SrGeBr₄ [C2, No. 5]
functional: r2SCAN+rVV10
closest Ge–Br contact distance: 2.55 Å
closest Sr–Br contact distance: 3.03 Å